compound & space group & theory & average volume per atom [A^3/atom] \\
\hline
AgZn2Al & Pmmn & PBEsol & 15.1 \\